Calculated properties

Q: What does ωB97M-V/SMD//B3LYP-D4 with no outer waters give for [Mn(C10H12N2O8)(H2O)]2− in water (pentagonal bipyramidal, sextet, ligand bound by 2 amine N and 4 carboxyl O; ligand, in any protonation state: ethylenediaminetetraacetate)?
A: The intrinsic atomic orbital (IAO) charge of the Mn atom is 1.40 e, the intrinsic atomic orbital charge on the ethylenediaminetetraacetate ligand is -3.44 e, the q_IAO(H2O ligand) is 0.04 e, the intrinsic atomic orbital (IAO) charge of the most positive hydrogen is 0.421 e and the electron spin population at the manganese centre is 4.77.

Q: What does ωB97M-V/SMD//B3LYP-D4 with no outer waters give for [MnI(H2O)5]⁺ dissolved in water (geometry: octahedral, multiplicity: 6)?
A: The intrinsic atomic orbital (IAO) charge of the Mn atom is 1.40 e, the iodine ligand partial charge from intrinsic atomic orbital analysis is -0.80 e, the ⟨q_IAO⟩ of the H₂O ligands is 0.08 e, the intrinsic atomic orbital (IAO) charge of the most positive hydrogen is 0.433 e and the electron spin population at the manganese centre is 4.80.